dissociation of adsorbed cyclo[C(C(C)(CH2))CHCHCCHCH] into cyclo[C(C(C)(CH))CHCHCCHCH]* and H* on Ru(10-11) by harmonic transition-state theory on rev-vdW-DF2 (remark: this method missed its lab check on barriers) => log10 of the forward rate constant in s⁻¹ (200 °C) 6.1, log10 of the forward rate constant in s⁻¹ (300 °C) 7.4, log10 of the forward rate constant in s⁻¹ (400 °C) 8.3, log10 of the backward rate constant in s⁻¹ (300 °C, per site at unit coverages) 5.9